DFT results

With r²SCAN, we obtain for CsNaI2 [P-3m1] a calculated VBM–CBM gap of 4.16 eV.
Calculations on B2 caesium chloride ((111)-plane biaxial strain: +1%, cell clamped out of plane) with PBE0@PBE yield a calculated VBM–CBM gap of 7.44 eV. As measured, unstrained CsCl (Pm-3m) has a band gap of 8.3 eV.
With HSE06@PBE, we obtain for an isolated sheet of WMoSe4 (biaxial in-plane strain ε = +1.5%) a calculated VBM–CBM gap of 1.99 eV.
Calculations on GeCO4 [F-43m] with HSE06 yield a calculated VBM–CBM gap of 4.92 eV.
With GW (G₀W₀@PBE), we obtain for GeSi3C4 [P3m1] a calculated VBM–CBM gap of 2.74 eV.
Calculations on zinc telluride with PBEsol yield a calculated VBM–CBM gap of 1.27 eV. Experimentally, it has a band gap of 2.26 eV (298 K).
Calculations on Hf4CN3 [C2/m] (C2/m (form 1) before relaxation) with r²SCAN yield a calculated VBM–CBM gap of 0.00 eV.
Calculations on Cu2IrAg [C2/m] with PW91 yield a calculated VBM–CBM gap of 0.00 eV.
With GW (G₀W₀@PBE), we obtain for BaSrHfTiO6 [F-43m] (under biaxial strain of -1.5% in the (001) plane) a calculated VBM–CBM gap of 4.06 eV.
Calculations on lithium tellurite [Cc] (under biaxial strain of -0.5% in the (100) plane) with PBE yield a calculated VBM–CBM gap of 2.78 eV.
Calculations on ScInN2 [R-3m] (-1.6% biaxial strain in the (0001) plane) with HSEsol yield a calculated VBM–CBM gap of 2.91 eV.
Calculations on B3PAsSb [Imm2] with HSE06 yield a calculated VBM–CBM gap of 1.20 eV.